DFT results

formula  symmetry  system  theory  result
Hf1 O3 Ra1  Pm-3m  -  HSE06  calculated maximum bandgap in the neighbourhood of the Fermi energy 5.165 eV; calculated occupied-unoccupied gap 5.165 eV
scheelite-type HfGeO4  -  chromium dopant on a germanium site, 1 out of 4  HISS  calculated maximum bandgap in the neighbourhood of the Fermi energy 4.709 eV; calculated occupied-unoccupied gap 4.709 eV; total spin magnetic moment of the cell 2 μ_B; highest spin moment of any atom 1.686 μ_B